r²SCAN+rVV10 predicts that a near-interface Ge dangling bond with two Si and one Ge back-bonds at SiO$_{2}$ on strain-relaxed Si$_{0.5}$Ge$_{0.5}$(001) (0.5 Å into the Si0.5Ge0.5 from interface 2, total charge 0, reaction: Ge-H + NH3 → Ge-NH2 + H2) (remark: one path at one site in one model; an end point may not be fully relaxed; the path dips below its start; not checked against measurements) has an IS energy vs. isolated neutral passivated site + NH$_{3}$(g) of -0.26 eV.